Computed values

r2SCAN ΔSCF on r2SCAN+rVV10 geometries run on fluorinated (-111) surface of monoclinic HfO2 with 18.3 F atoms per nm², surface O atom (bonded to 3 Hf, and to O of the adsorbate; 3.1 Å below the adsorbate-free surface's top heavy atom) beside adsorbed atomic O, adsorbed at a surface density of 0.76 × 10¹⁴ per cm² (remark: its lab check passed, but had no case like this; the surface is metastable, as it has a lower form; a bond of the surface opens) finished: initial-state part of the O 1s shift (relative to the substrate's own line) = 2.79 eV